We ran r2SCAN+rVV10 on orthorhombic monochlorogermane (Cmc21, orthorhombic) (biaxially strained by -2% in the (001) plane) and found that its theoretical smallest valence-to-conduction band gap at the same k-point is 5.321 eV.
When rhombohedral CuBiO2 (R-3m, rhombohedral) is calculated with DFT-HSE06, the average volume per atom is 17.2 Å³/atom.
When rhombohedral Ti2SiN (R-3m, rhombohedral) (at the lattice parameters of Ti2GeN) is calculated with r2SCAN+SOC, the average DOS within approximately ±0.2 eV of the Fermi level is 0.697 states/eV per atom and the average vF is 3.959 10⁵ m/s.
When monoclinic CrCsAs2S7 (C2, monoclinic) (at the lattice parameters of CsCrP2S7) is calculated with DFT-HSE06, the average nearest-neighbor distance is 2.305 Å and the As-site bond length averaged over the 4 nearest neighbours is 2.161 Å.